Calculated properties

At the GLLB-SC level, Ti2Si3C5 in P3m1 shows a theoretical minimum direct band gap of 2.257 eV.

At the DFT (PBEsol) level, titanium aluminum silicide (TiAlSi) in P-62m, hexagonal shows an electron-phonon resistivity at 300 K of 66.8 μΩ cm.

At the r2SCAN+D3(BJ)-ATM level, magnesium cadmium zinc sulfide (MgCdZnS3) in Cm, monoclinic shows a lowest zone-center optical phonon frequency (negative if imaginary) of 65.25 cm-1, a mean clamped-ion dielectric constant of 4.815 and a long-wavelength index of refraction (isotropic average) of 2.194.

According to r2SCAN+D3(BJ), COS in R3m (at 4.5 GPa) has a lowest zone-center optical phonon frequency (negative if imaginary) of 173.8 cm-1.